{"compound": "wurtzite InSb(112̄0) surface", "system": "9.2 Å slab", "method": "DFT-HSE06", "electron affinity [eV]": 3.53, "experiment": "InSb (F-43m): electron affinity 4.59 eV (300 K)"}
{"compound": "HgZnTe2", "space_group": "R3m", "system": "(11-20) surface, 9.1 Å film", "method": "revPBE", "electron affinity [eV]": 3.81}
{"compound": "ordered In₂S₂.₅Se₀.₅(100) surface", "space_group": "C2", "system": "14.6 Å slab", "method": "DFT-PBE", "electron affinity [eV]": 5.44}
{"compound": "ordered In₀.₅Ga₀.₅P₀.₅As₀.₅(112̄0) surface", "space_group": "R3m", "system": "8.3 Å slab", "method": "HSE06@PBE", "electron affinity [eV]": 3.69}